Calculated properties

Q: What does r2SCAN with HSE06 band edges give for the Yb3Si5–GaP(110) interface (remark: this method failed a lab check: a barrier's change between two contacts on one III–V crystal; this method failed a lab check: a barrier's change between two nitrides or other such compounds on Si or Ge)?
A: The electron barrier is 1.27 eV and the hole barrier is 0.97 eV.

Q: What does r2SCAN+rVV10 with HSE06 band edges give for Pd(111) in contact with BaO-terminated BaTiO3(001)?
A: The electron barrier is 2.27 eV.

In experiments on Ir on Ga2O3 (β), the Schottky barrier for electrons is 1.29 eV (n-type, e-beam evaporated contact, ideality factor 1.45, I-V).
Q: What does r2SCAN with HSE06 band edges give for the Ir–β-Ga2O3(001) interface (remark: this method failed its lab check)?
A: The electron barrier is 1.36 eV and the hole barrier is 2.83 eV.

Task: estimate the r2SCAN+rVV10 with HSE06 band edges result for monolayer MoSSe (Se side down) on Ga(010) (remark: this method failed a lab check: a barrier's change between two contacts, against spectra).
Answer: electron barrier 0.945 eV and hole barrier 1.002 eV